Computed values

1. AuAg in P$\bar{6}$m2: r2SCAN (remark: doubtful: it includes the strain energy of another functional's geometry) E − E(CuPt-type) 2.76 meV/atom
2. Fe$_{7}$Sn$_{4}$ in P$\bar{6}$m2: LDA DOS within ~0.4 eV of E$_{F}$ 1.082 states/eV per atom, near-E$_{F}$ spin polarization -48.33 %, largest local magnetic moment (spin contribution) 2.369 μB
3. ordered AlP$_{0.75}$As$_{0.25}$ in Cm, uniaxial strain ε = -2.4% along [010]: HSE06@PBE calculated lowest direct bandgap 2.254 eV
4. Sr2HfTiO6 in Amm2, +2.4% shear strain between [001] and [100]: PBE ⟨d$_{NN}$⟩ 2.086 Å, minimum first-shell distance around Sr 2.658 Å, largest Sr–ligand distance in the first coordination shell 3.162 Å
5. HfZrTiN$_{3}$ in P3m1, (0001) in-plane biaxial strain of +0.5%: PBEsol volume 10.9 Å3/atom
6. Ta2WMoSe8 in P3m1, +1.5% uniaxial strain along [11-20]: PBE+D3(BJ) a 3.353 Å, c-axis lattice parameter 25.31 Å, theoretical density 8.500 g/cm³, ⟨d$_{NN}$⟩ 2.557 Å, minimum first-shell distance around Mo 2.536 Å, largest Mo–ligand distance in the first coordination shell 2.550 Å
7. VMoNbO$_{6}$ in Cm: PBE volume 12.1 Å3/atom
8. ordered Cd$_{0.8}$Zn$_{0.2}$O in I4/mmm: PBE volume 12.9 Å3/atom
9. ordered ZnS$_{0.75}$Se$_{0.25}$ in P3m1, +2% strain along the [0001] axis, no transverse cell relaxation: Stillinger-Weber (force field) energy difference ΔE with respect to the unstrained lattice 3.069 meV/atom, applied uniaxial stress (σ > 0 for tension) 2.306 GPa
10. Sc$_{2}$GaN$_{3}$ in Immm: PET-OMat-S (machine-learned potential) volume 11.0 Å3/atom
11. FeCo2CSn in P4/mmm: PBE near-E$_{F}$ spin polarization -2.13 %, largest local magnetic moment (spin contribution) 1.417 μB
12. Ga3InBi4 in Cm: MACE-MPA-0 (machine-learned potential) lowest zone-center optical phonon frequency (negative if imaginary) 30.41 1/cm
13. WMoSi4 in Cmme: PBEsol volume 13.3 Å3/atom
14. copper silver sulfide (AgCuS) in Pnma, +1.5% strain along the [010] axis, no transverse cell relaxation: PET-OMAD-S+D3(BJ) (machine-learned potential) (remark: doubtful: it relaxed to a cell whose proportions differ from the given one's by over 8%) energy difference ΔE with respect to the unstrained lattice 1.792 meV/atom, applied uniaxial stress (σ > 0 for tension) 2.415 GPa
15. ZrMoC2 in R-3m: PET-OMat-S (machine-learned potential) ΔH$_{f}$ -0.48 eV per atom
16. ScGa$_{2}$B$_{3}$N$_{6}$ in Cm: HSE06 calculated lowest direct bandgap 3.988 eV